DFT results

crystal	space group	theory	result
orthorhombic LiPaRbSe3	Cmcm	HSE	theoretical minimum direct energy gap 2.42 eV
orthorhombic GaPdPt2	Fmmm	r²SCAN	atomic volume 14.9 Å³ per atom